Relaxed structures from a DFT study of interstitial Na at the perfect screw dislocation in CdTe (F-43m)

They can include metastable forms and reference structures, such as a clean host or a free molecule. Learned potentials proposed many of the starting structures, and made any amorphous part.

The defect in the dipole's cell (Cd288NaTe288, charge +2), relaxed in r2SCAN:
577
Lattice="24.4714 -22.6404 2.3182 23.7863 22.6404 -2.3204 0 0 18.5481" pbc="T T T"
Te 14.291 10.792 -1.08
Cd 33.04 11.858 -0.898
Cd 30.34 8.099 -0.814
Cd 16.969 11.698 -0.767
Te 27.677 7.12 -0.673
Te 30.356 10.929 -0.724
Te 16.964 14.529 -0.685
Cd 22.307 7.978 -0.648
Te 22.321 10.814 -0.63
Cd 24.985 11.791 -0.611
Cd 19.605 15.523 -0.468
Cd 27.641 15.602 -0.508
Te 24.978 14.626 -0.447
Te 19.498 18.366 -0.171
Te 27.585 18.431 -0.213
Cd 22.178 19.316 -0.113
Te 2.279 -0.462 0.253
Cd 4.937 0.518 0.297
Cd 45.155 0.407 0.381
Cd 14.444 -3.311 0.48
Te 42.464 -0.598 0.518
Te 10.294 -0.436 0.519
Te 4.902 3.344 0.563
Cd 39.734 4.211 0.773
Cd 7.567 4.296 0.758
Te 7.575 7.131 0.812
Te 36.448 -4.191 0.893
Cd 37.1 0.366 0.892
Te 37.077 3.221 1.048
Te 39.735 7.043 0.988
Cd 36.144 -6.99 1.138
Cd 10.261 8.023 1.088
Cd 34.387 8.055 1.244
Cd 12.961 11.742 1.221
Te 12.946 3.24 1.295
Cd 11.92 -6.957 1.416
Cd 12.915 0.406 1.404
Te 15.625 6.994 1.373
Te 34.376 10.891 1.397
Cd 15.631 4.157 1.54
Cd 31.668 4.353 1.494
Te 31.692 7.175 1.49
Te 9.251 -7.943 1.619
Te 34.362 -0.307 1.57
Cd 18.301 7.931 1.573
Cd 26.324 8.039 1.649
Te 18.314 10.766 1.553
Cd 29.002 11.847 1.61
Te 11.928 -4.122 1.732
Te 20.992 3.242 1.725
Te 29.018 3.364 1.714
Te 23.661 7.059 1.673
Te 26.337 10.873 1.699
Cd 20.974 11.747 1.685
Cd 34.117 -3.086 1.764
Te 18.343 -0.575 1.845
Cd 23.652 4.227 1.772
Te 20.969 14.584 1.829
Te 28.999 14.68 1.791
Cd 29.008 0.543 1.918
Cd 23.633 15.553 1.884
Cd 6.458 -3.225 1.989
Na 40.541 -2.629 2.024
Te 26.372 -0.465 2.018
Cd 20.998 0.413 1.957
Cd 26.217 19.367 2.121
Te 23.557 18.382 2.172
Cd 26.476 -3.276 2.432
Te 23.838 -4.275 2.453
Te 31.738 -4.242 2.492
Cd 18.507 -3.357 2.51
Te 6.28 -0.438 2.599
Cd 0.927 0.474 2.591
Te 46.52 -0.513 2.666
Cd 23.951 -7.1 2.777
Te 15.859 -4.301 2.804
Cd 8.926 0.54 2.841
Te 21.327 -19.399 2.923
Cd 23.998 -18.422 2.851
Te 21.288 -8.063 2.859
Te 29.341 -7.989 2.85
Cd 41.134 0.517 2.923
Te 24 -15.585 2.978
Cd 26.671 -14.621 2.983
Te 26.677 -11.781 2.954
Cd 21.302 -10.898 2.992
Cd 29.35 -10.834 3.033
Cd 32.03 -7.094 2.95
Cd 18.632 -14.676 3.103
Cd 15.923 -7.12 3.114
Te 41.077 3.308 3.105
Te 8.921 3.362 3.087
Te 18.63 -11.84 3.161
Te 34.737 -11.773 3.257
Cd 37.59 -3.396 3.317
Te 38.382 -0.552 3.251
Cd 38.401 8.023 3.331
Cd 35.745 4.246 3.381
Te 11.6 7.052 3.431
Cd 13.263 -10.803 3.516
Te 37.448 -8.055 3.464
Te 35.726 7.083 3.538
Cd 11.597 4.211 3.58
Te 14.293 10.789 3.564
Te 13.256 -7.965 3.691
Cd 14.287 7.952 3.673
Cd 33.041 11.858 3.739
Te 14.298 -0.662 3.845
Te 33.04 3.428 3.789
Cd 30.342 8.098 3.824
Cd 40.106 -7.138 3.938
Cd 32.982 0.621 3.913
Te 16.964 3.188 3.882
Te 19.645 6.995 3.899
Te 30.358 10.928 3.913
Cd 16.97 11.703 3.862
Te 16.974 14.536 3.947
Cd 7.889 -7.018 3.962
Cd 19.63 4.159 4.028
Cd 27.664 4.29 4.034
Te 27.679 7.12 3.963
Cd 22.307 7.98 3.986
Te 22.321 10.817 4.001
Cd 24.985 11.792 4.024
Cd 16.943 0.344 4.12
Te 25.008 3.303 4.098
Cd 27.643 15.605 4.126
Cd 10.46 -3.174 4.177
Te 30.373 -0.412 4.248
Te 24.981 14.627 4.188
Cd 19.633 15.482 4.168
Te 7.819 -4.18 4.268
Te 22.369 -0.517 4.3
Cd 25.018 0.477 4.321
Te 27.58 18.434 4.412
Te 19.611 18.313 4.539
Cd 22.257 19.333 4.527
Te 40.064 -4.346 4.552
Cd 42.757 -3.373 4.596
Te 19.855 -4.308 4.842
Te 27.824 -4.238 4.77
Cd 22.501 -3.325 4.756
Cd 30.435 -3.195 4.799
Te 2.277 -0.463 4.889
Cd 4.935 0.516 4.934
Cd 45.158 0.433 5.007
Te 25.312 -8.022 5.107
Cd 14.445 -3.311 5.117
Te 42.486 -0.561 5.146
Te 25.356 -19.338 5.159
Cd 28.024 -18.367 5.201
Cd 19.939 -7.13 5.174
Cd 27.98 -7.065 5.15
Te 10.292 -0.438 5.154
Te 4.9 3.342 5.198
Cd 20.001 -18.44 5.26
Te 28.027 -15.531 5.304
Cd 22.656 -14.654 5.302
Te 22.657 -11.817 5.308
Cd 25.327 -10.86 5.267
Te 33.42 -7.956 5.331
Te 19.981 -15.606 5.41
Cd 30.7 -14.578 5.438
Te 30.713 -11.736 5.369
Te 17.274 -8.064 5.425
Cd 7.566 4.292 5.395
Te 7.572 7.126 5.449
Cd 17.284 -10.897 5.49
Cd 39.759 4.248 5.488
Cd 33.4 -10.812 5.551
Cd 37.141 0.528 5.645
Te 39.746 7.077 5.636
Te 36.333 -4.307 5.722
Te 37.071 3.342 5.713
Cd 10.259 8.016 5.726
Te 14.601 -11.781 5.808
Cd 36.136 -7.179 5.791
Te 12.944 3.239 5.931
Cd 34.387 8.053 5.882
Cd 12.96 11.73 5.871
Cd 12.913 0.405 6.04
Te 15.625 6.991 6.011
Te 34.376 10.891 6.035
Cd 11.922 -6.958 6.053
Cd 31.678 4.34 6.129
Te 31.694 7.165 6.126
Te 34.392 -0.2 6.246
Cd 15.631 4.154 6.177
Cd 18.3 7.93 6.205
Te 18.315 10.764 6.182
Cd 29.003 11.848 6.244
Te 9.252 -7.943 6.254
Te 29.023 3.362 6.35
Te 23.661 7.058 6.305
Cd 26.324 8.038 6.285
Te 26.338 10.872 6.333
Cd 20.979 11.733 6.326
Te 11.929 -4.123 6.367
Te 20.992 3.24 6.359
Cd 23.652 4.226 6.407
Te 29.002 14.681 6.424
Te 18.342 -0.575 6.481
Te 20.98 14.566 6.479
Cd 23.636 15.554 6.52
Cd 6.455 -3.227 6.62
Cd 34.139 -2.919 6.611
Cd 20.998 0.411 6.593
Cd 29.017 0.542 6.559
Te 26.379 -0.464 6.654
Te 23.59 18.382 6.824
Cd 26.242 19.372 6.762
Te 23.848 -4.27 7.089
Te 31.781 -4.226 7.144
Cd 18.507 -3.357 7.147
Cd 38.69 -3.412 7.064
Cd 26.49 -3.275 7.071
Te 6.28 -0.439 7.235
Cd 0.929 0.481 7.229
Te 46.525 -0.502 7.293
Cd 23.956 -7.095 7.413
Te 15.858 -4.301 7.442
Cd 24.01 -18.41 7.489
Te 21.292 -8.056 7.495
Te 29.354 -7.973 7.49
Cd 41.111 0.388 7.537
Cd 8.925 0.537 7.478
Te 21.337 -19.378 7.564
Te 24.006 -15.575 7.615
Cd 26.677 -14.612 7.621
Te 26.684 -11.772 7.592
Cd 21.309 -10.89 7.629
Cd 32.05 -7.088 7.625
Cd 18.647 -14.659 7.746
Cd 29.356 -10.819 7.673
Te 41.104 3.232 7.747
Te 8.919 3.359 7.723
Te 18.636 -11.826 7.799
Cd 15.923 -7.12 7.752
Te 38.457 -0.617 7.829
Te 34.735 -11.781 7.896
Cd 38.407 8.034 7.984
Te 37.447 -8.079 8.149
Cd 35.73 4.283 8.075
Te 11.599 7.047 8.069
Cd 13.262 -10.803 8.155
Cd 11.595 4.206 8.218
Te 35.724 7.113 8.191
Te 14.298 10.774 8.208
Te 13.255 -7.964 8.329
Cd 14.287 7.94 8.315
Te 33.03 3.442 8.446
Cd 33.039 11.858 8.377
Te 14.296 -0.663 8.481
Te 16.962 3.186 8.519
Te 19.646 6.988 8.53
Cd 30.342 8.097 8.457
Te 30.356 10.928 8.549
Cd 16.977 11.68 8.503
Cd 40.121 -7.166 8.585
Cd 7.893 -7.018 8.598
Cd 32.976 0.637 8.622
Te 27.678 7.12 8.599
Cd 22.309 7.969 8.623
Te 22.329 10.804 8.638
Te 16.987 14.506 8.592
Te 25.007 3.305 8.734
Cd 19.629 4.153 8.662
Cd 27.665 4.29 8.669
Cd 24.989 11.79 8.66
Cd 10.463 -3.174 8.812
Cd 16.941 0.342 8.756
Te 24.99 14.624 8.822
Cd 19.63 15.499 8.803
Cd 27.651 15.605 8.763
Te 7.821 -4.179 8.899
Te 22.369 -0.515 8.936
Te 30.371 -0.418 8.89
Cd 25.019 0.478 8.955
Te 27.603 18.434 9.05
Te 19.621 18.325 9.138
Te 40.131 -4.399 9.219
Cd 42.734 -3.35 9.18
Cd 22.259 19.332 9.167
Te 27.835 -4.235 9.411
Cd 22.503 -3.323 9.39
Te 19.857 -4.305 9.478
Cd 30.454 -3.204 9.452
Te 2.282 -0.459 9.527
Cd 45.167 0.434 9.647
Cd 4.939 0.519 9.572
Te 25.312 -8.021 9.743
Te 25.363 -19.331 9.797
Cd 28.03 -18.362 9.839
Cd 19.942 -7.127 9.811
Cd 27.979 -7.062 9.788
Cd 14.442 -3.311 9.754
Te 42.51 -0.558 9.791
Te 10.292 -0.439 9.792
Te 4.903 3.345 9.836
Cd 19.99 -18.445 9.905
Te 28.03 -15.527 9.941
Cd 22.656 -14.654 9.94
Te 22.658 -11.816 9.945
Cd 25.327 -10.858 9.904
Te 30.718 -11.731 10.005
Te 33.442 -7.951 9.98
Te 36.306 -4.242 10.017
Cd 7.568 4.295 10.031
Te 19.984 -15.609 10.05
Cd 30.703 -14.572 10.074
Cd 17.288 -10.892 10.13
Te 17.276 -8.06 10.063
Cd 39.767 4.208 10.095
Te 7.574 7.129 10.086
Cd 33.405 -10.802 10.189
Cd 37.134 0.428 10.227
Te 37.085 3.267 10.333
Te 39.745 7.045 10.27
Te 14.603 -11.771 10.449
Cd 36.132 -7.016 10.444
Cd 10.26 8.018 10.362
Cd 34.382 8.066 10.536
Cd 12.957 11.747 10.497
Te 12.944 3.236 10.569
Cd 11.92 -6.957 10.691
Cd 12.912 0.403 10.678
Te 15.625 6.984 10.653
Te 34.374 10.902 10.677
Cd 15.63 4.149 10.817
Cd 31.664 4.358 10.777
Te 31.688 7.179 10.767
Cd 18.305 7.907 10.843
Te 18.329 10.737 10.815
Te 9.25 -7.942 10.893
Te 34.397 -0.285 10.896
Te 23.66 7.059 10.948
Cd 26.323 8.04 10.922
Cd 29.001 11.849 10.882
Te 11.926 -4.122 11.006
Te 20.99 3.243 10.998
Te 29.016 3.361 10.988
Cd 23.65 4.227 11.045
Te 26.336 10.874 10.974
Cd 20.986 11.723 10.959
Te 18.341 -0.574 11.117
Te 20.997 14.555 11.097
Te 28.998 14.682 11.067
Cd 20.996 0.414 11.228
Cd 29.012 0.539 11.197
Cd 23.648 15.551 11.154
Cd 6.474 -3.223 11.257
Cd 34.227 -3.052 11.28
Te 26.373 -0.464 11.29
Te 23.618 18.38 11.449
Cd 26.265 19.375 11.395
Cd 38.51 -3.446 11.578
Te 23.846 -4.272 11.724
Cd 26.487 -3.275 11.704
Te 31.786 -4.224 11.805
Cd 18.505 -3.356 11.781
Te 46.534 -0.501 11.935
Te 6.282 -0.436 11.873
Cd 0.935 0.482 11.869
Cd 24.015 -18.406 12.128
Te 21.291 -8.06 12.132
Te 29.347 -7.979 12.126
Cd 23.955 -7.097 12.051
Te 15.857 -4.3 12.078
Cd 8.927 0.541 12.116
Te 21.347 -19.375 12.202
Te 26.682 -11.772 12.229
Cd 41.105 0.364 12.16
Te 24.008 -15.572 12.253
Cd 26.678 -14.611 12.258
Cd 21.307 -10.895 12.267
Cd 29.355 -10.823 12.309
Cd 32.037 -7.079 12.251
Cd 18.639 -14.67 12.384
Te 18.634 -11.834 12.437
Cd 15.923 -7.119 12.39
Te 41.1 3.214 12.378
Te 8.921 3.362 12.361
Te 34.736 -11.78 12.532
Te 38.45 -0.644 12.452
Cd 38.406 8.018 12.612
Cd 35.747 4.246 12.682
Te 11.599 7.048 12.706
Cd 13.263 -10.799 12.797
Te 37.438 -8.063 12.761
Te 35.728 7.084 12.821
Te 14.289 10.784 12.84
Cd 11.597 4.208 12.856
Cd 14.284 7.95 12.95
Te 13.255 -7.961 12.968
Cd 33.038 11.862 13.02
Te 14.297 -0.662 13.119
Te 33.035 3.44 13.073
Cd 30.336 8.103 13.099
Cd 16.979 11.654 13.123
Cd 40.108 -7.162 13.204
Cd 7.889 -7.017 13.239
Cd 32.983 0.634 13.221
Te 16.964 3.185 13.159
Te 19.645 6.991 13.179
Te 27.675 7.121 13.237
Te 30.354 10.933 13.188
Te 17.009 14.478 13.178
Cd 19.631 4.156 13.304
Cd 27.66 4.291 13.305
Cd 22.307 7.976 13.265
Te 22.321 10.812 13.288
Cd 24.984 11.791 13.301
Cd 16.943 0.342 13.395
Te 25.004 3.304 13.372
Cd 19.648 15.47 13.418
Cd 27.642 15.606 13.405
Te 7.818 -4.179 13.546
Cd 10.46 -3.173 13.454
Te 30.372 -0.413 13.526
Te 24.98 14.625 13.47
Te 22.363 -0.517 13.572
Cd 25.012 0.478 13.59
Te 40.084 -4.375 13.71
Cd 42.7 -3.352 13.747
Te 19.672 18.307 13.663
Te 27.585 18.434 13.705
Cd 22.301 19.341 13.785
Te 27.823 -4.237 14.047
Cd 22.496 -3.325 14.022
Te 19.851 -4.309 14.113
Cd 30.436 -3.199 14.087
Te 2.284 -0.458 14.168
Cd 4.94 0.522 14.21
Cd 45.151 0.426 14.277
Te 25.366 -19.33 14.435
Te 25.31 -8.023 14.382
Cd 19.939 -7.131 14.447
Cd 27.978 -7.064 14.425
Cd 14.444 -3.31 14.392
Te 42.496 -0.57 14.433
Te 10.293 -0.436 14.429
Cd 19.983 -18.455 14.537
Cd 28.032 -18.361 14.476
Cd 25.325 -10.86 14.542
Te 4.904 3.347 14.475
Te 28.031 -15.526 14.579
Cd 22.652 -14.657 14.577
Te 22.656 -11.819 14.583
Te 30.716 -11.732 14.642
Te 33.434 -7.952 14.608
Te 36.282 -4.243 14.648
Te 19.981 -15.617 14.687
Cd 30.704 -14.573 14.711
Te 17.273 -8.065 14.699
Cd 39.766 4.2 14.717
Cd 7.569 4.296 14.67
Te 7.574 7.13 14.724
Cd 17.284 -10.899 14.766
Cd 33.402 -10.8 14.821
Cd 37.145 0.418 14.832
Te 39.743 7.037 14.905
Te 37.087 3.258 14.965
Cd 10.261 8.018 14.999
Te 14.602 -11.785 15.084
Cd 36.126 -7.024 15.06
Cd 12.946 11.762 15.13
Te 12.945 3.239 15.207
Cd 34.388 8.049 15.163
Cd 11.92 -6.955 15.329
Cd 12.914 0.406 15.316
Te 15.625 6.992 15.287
Te 34.376 10.888 15.311
Cd 31.668 4.354 15.402
Te 31.69 7.176 15.401
Te 9.25 -7.94 15.532
Te 34.394 -0.253 15.517
Cd 15.632 4.155 15.453
Cd 18.301 7.929 15.486
Te 18.312 10.762 15.468
Cd 29 11.849 15.522
Te 11.928 -4.12 15.645
Te 20.991 3.241 15.638
Te 29.016 3.365 15.622
Te 23.66 7.058 15.586
Cd 26.323 8.038 15.561
Te 26.336 10.872 15.612
Cd 20.971 11.743 15.604
Cd 23.651 4.226 15.684
Te 28.998 14.682 15.704
Cd 34.179 -3.01 15.824
Te 18.342 -0.576 15.756
Cd 29.002 0.545 15.823
Te 20.962 14.579 15.761
Cd 23.624 15.55 15.796
Cd 6.459 -3.226 15.903
Te 26.366 -0.463 15.925
Cd 20.997 0.411 15.868
Cd 26.222 19.366 16.048
Cd 38.578 -3.468 16.102
Te 23.564 18.378 16.115
Cd 26.467 -3.275 16.333
Te 23.831 -4.276 16.359
Te 31.779 -4.22 16.436
Cd 18.506 -3.358 16.42
Te 6.283 -0.437 16.511
Cd 0.926 0.484 16.506
Te 46.521 -0.501 16.572
Cd 23.95 -7.101 16.687
Te 15.857 -4.302 16.715
Te 21.342 -19.382 16.836
Cd 24.01 -18.41 16.762
Te 21.287 -8.064 16.769
Te 29.349 -7.978 16.764
Cd 41.073 0.362 16.785
Cd 8.928 0.54 16.753
Te 24.006 -15.575 16.89
Cd 26.677 -14.612 16.895
Te 26.683 -11.773 16.867
Cd 21.303 -10.899 16.903
Cd 29.356 -10.822 16.946
Cd 32.041 -7.077 16.88
Cd 18.636 -14.676 17.017
Cd 15.922 -7.121 17.026
Te 41.094 3.208 17.011
Te 8.922 3.362 16.999
Te 18.632 -11.84 17.073
Te 38.436 -0.679 17.076
Te 34.733 -11.78 17.166
Cd 38.402 8.022 17.24
Cd 35.749 4.237 17.313
Te 11.601 7.052 17.343
Cd 13.261 -10.804 17.428
Te 37.439 -8.049 17.389
Cd 11.598 4.211 17.493
Te 35.729 7.075 17.456
Te 13.255 -7.965 17.603
Cd 14.287 7.956 17.583
Te 33.032 3.446 17.707
Cd 40.15 -7.224 17.788
Te 14.298 -0.662 17.756
Cd 32.963 0.645 17.838
Te 16.964 3.188 17.795
Te 19.645 6.995 17.814
Cd 7.889 -7.016 17.877
Cd 19.63 4.159 17.941
Cd 27.663 4.29 17.943
Cd 16.944 0.344 18.032
Te 25.007 3.303 18.01
Cd 10.461 -3.172 18.091
Te 40.087 -4.463 18.232
Te 7.819 -4.178 18.183
Cd 42.719 -3.47 18.226
Te 22.366 -0.518 18.212
Te 30.357 -0.408 18.155
Cd 25.016 0.477 18.231
Te 27.797 -4.244 18.676
Cd 22.498 -3.325 18.665
Cd 30.398 -3.194 18.699
Te 19.852 -4.309 18.752
Te 25.305 -8.028 19.018
Te 25.362 -19.329 19.072
Cd 28.03 -18.36 19.114
Cd 19.939 -7.131 19.085
Cd 27.972 -7.07 19.059
Cd 19.979 -18.459 19.167
Te 28.032 -15.525 19.216
Cd 22.649 -14.662 19.214
Te 22.652 -11.824 19.22
Cd 25.321 -10.865 19.178
Te 33.456 -7.937 19.238
Te 19.977 -15.623 19.323
Cd 30.706 -14.568 19.348
Te 30.725 -11.726 19.278
Te 17.273 -8.066 19.336
Cd 17.284 -10.899 19.401
Cd 33.413 -10.791 19.457
Te 14.601 -11.783 19.718
